Computed values

* BiInO4 (P2/c), (111) face, top layer O, then O: DFT-r2SCAN occupied surface-state energy relative to the VBM 0.74 eV, isotropic part of the surface stress tensor (positive for tension) -0.1 N/m